Si–O bond scission in aqueous Si(GeH3)3-OH, a molecular model of SiGe, by H2O with the aid of H3PO4, 3 additional explicit water molecules, 1 M etchant, associative mechanism / ωB97M-V/C-PCM//B3LYP-D4 (remark: this method missed its lab check) / ΔG‡ at 25 °C (maximum rise in G from the reactants or any prior minimum) 88.4 kJ/mol / base-10 logarithm of the per-bond Eyring rate in s⁻¹ at 25 °C and an etchant concentration of 1 mol L⁻¹ -2.7